Mo(110)-(2×1)-O (0.5 ML, threefold hollow sites), tricarbonyl(trimethylenemethane)ruthenium adsorbed on a full inhibitor layer of butanethiol (bound by BuSH → C4H9S* + ½ H2; 5.0 per nm²), less one molecule per cell,, 1.82 nm² cell by rev-vdW-DF2//r2SCAN+rVV10 (remark: not checked against measurements; the reference layer relaxed to a lower form) → adsorption energy for molecular (undissociated) adsorption, negative if favorable -0.38 eV
amorphous HfO<sub>2</sub> with 6.7 × 10¹⁴ F atoms/cm², bis(cyclopentadienyl)ruthenium adsorbed, 1.19 nm² cell by optB88-vdW//r2SCAN+rVV10 (remark: not checked against measurements; one patch of a glass that a learned potential made; the slab has a lower form) → adsorption energy for molecular (undissociated) adsorption, negative if favorable -1.14 eV